DFT results

We ran r²SCAN on YNbN2Se (P-6m2, hexagonal) (remark: doubtful: it includes the strain energy of another functional's geometry) and found that its heat of formation is -1.55 eV/atom. When In2AlGaO6 (P-3m1) (2 + 2 superlattice) is calculated with MACE-MPA-0+D3(BJ) (machine-learned potential), the heat of formation is -2.23 eV/atom. When ZrTiCl8 (P-1, triclinic) (2 + 2 superlattice) is calculated with LDA, the heat of formation is -1.95 eV/atom. We ran LDA on CdNiO2 (P3m1, trigonal) and found that its heat of formation is -0.81 eV/atom. We ran GGA-PBE on TaMoW6 (R-3m, rhombohedral) (2 + 2 superlattice) and found that its heat of formation is -0.05 eV/atom. We ran PET-OMat-S (machine-learned potential) on HfTiN2 (C2/m) and found that its heat of formation is -1.79 eV/atom. We ran RPBE on stannite Cu2MnSnSe4 (I-42m) (remark: doubtful: it includes the strain energy of another functional's geometry) and found that its heat of formation is -0.31 eV/atom. When NbWS4 (P-6m2, hexagonal) is calculated with r²SCAN (remark: doubtful: it includes the strain energy of another functional's geometry), the heat of formation is -1.00 eV/atom. We ran GGA-PBE on a freestanding sheet of NbSSe (remark: doubtful: it includes the strain energy of another functional's geometry) and found that its heat of formation is -0.99 eV/atom. We ran GGA-PBEsol on ZrTaN2 (C2/m) and found that its heat of formation is -1.59 eV/atom. When Ga4Sb3As (Cm, monoclinic) is calculated with GGA-PBEsol (remark: doubtful: it includes the strain energy of another functional's geometry), the heat of formation is -0.13 eV/atom. When Al2PAs (R3m, rhombohedral) is calculated with LDA (remark: doubtful: it includes the strain energy of another functional's geometry), the heat of formation is -0.53 eV/atom. We ran GGA-PBEsol on BaSrZnMoO6 (F-43m, cubic) (1 + 1 superlattice) (remark: doubtful: it includes the strain energy of another functional's geometry) and found that its heat of formation is -2.41 eV/atom. When In2GaAlSb4 (P-4m2) is calculated with GGA-PBE (remark: doubtful: it includes the strain energy of another functional's geometry), the heat of formation is -0.12 eV/atom. We ran PBE+D3(BJ) on a freestanding sheet of molybdenum disulfide and found that its heat of formation is -0.93 eV/atom. When Hg2SeS (P3m1, trigonal) is calculated with GGA-PBE, the heat of formation is -0.15 eV/atom. We ran LDA on InAuB2C2 (P-3m1, trigonal) (remark: doubtful: it includes the strain energy of another functional's geometry) and found that its heat of formation is 0.54 eV/atom. When In3GaTe2SeS (P3m1, trigonal) (1 + 1 superlattice) is calculated with rev-vdW-DF2, the heat of formation is -0.37 eV/atom. We ran GGA-PBEsol on Mg3In3Ge2 (Pm, monoclinic) (remark: doubtful: it includes the strain energy of another functional's geometry) and found that its heat of formation is -0.06 eV/atom. When Ti4Si2PbGe (Pmmm, orthorhombic) (1 + 1 superlattice) is calculated with PET-MAD-S 1.6 (machine-learned potential) (remark: doubtful: the cell's symmetry or starting geometry may have kept it from a lower structure), the heat of formation is -0.28 eV/atom. When Hg4S3Se (Amm2, orthorhombic) is calculated with GGA-PBE, the heat of formation is -0.14 eV/atom. When In4AsPSb2 (Pc, monoclinic) (2 + 2 superlattice) is calculated with AM05, the heat of formation is -0.13 eV/atom. We ran GGA-PBE on CuIr (P4/mmm, tetragonal) (1 + 1 superlattice) and found that its heat of formation is 0.27 eV/atom. We ran SCAN on MnCoAs4 (P2/m, monoclinic) (remark: doubtful: it includes the strain energy of another functional's geometry) and found that its heat of formation is -0.24 eV/atom.